Simulation summary

Li2Ca4HgCd (R-3m, #166) | PBE+D3 | formation energy -0.29 eV per atom
ZnPtAgGa (F-43m) | rev-vdW-DF2 | formation energy -0.13 eV per atom
VPtSi (F-43m) | vdW-DF2 (remark: doubtful: it includes the strain energy of another functional's geometry) | formation energy -0.30 eV per atom
ordered MoS0.25Se1.75 (P3m1, #156) | rev-vdW-DF2 | formation energy -0.72 eV per atom